Computed values

Compound & Case & Theory & Remark & Activation barrier (from the adsorbed state) [eV] \\
\hline
(101) surface of α-cristobalite SiO$_{2}$ with a single-silanol density of 4.9 nm⁻² & etch step (*NH)2(*O)SiF + HF(g) + NH3(g) → (*NH)2SiF2 + *OH + NH3(g) (HF breaking the Si-O back bond, with NH3 as the proton's relay; NH in place of two of the site's O neighbours), simulation cell of 1.63 nm² & HSE06-D3(BJ)//r2SCAN+rVV10 with a ωB97M-V cluster correction & r2SCAN+rVV10 missed its lab check on barriers; a higher saddle may lie on the way; a proton is already shared or passed in the adsorbed state; the products lie above the transition state; the saddle covers only a later part of the step & 1.32 \\